crystal, symmetry, case, theory, result
WMo₂CrC₄, #44, -, r2SCAN, lattice constant a 5.557 Å; lattice constant b 5.758 Å; lattice constant c 9.926 Å; density 9.951 g/cm³; mean distance to the nearest neighbour 2.136 Å; mean distance from Cr to its 6 nearest neighbours 2.127 Å
stannite Cu₂ZnSnS₄, -, "Ca_{Sn} defect, 1 in 4", r2SCAN, lattice constant a 5.416 Å; lattice constant c 10.97 Å; mean distance from the doped site to its 4 nearest neighbours 2.630 Å; change in volume per atom 1.469 %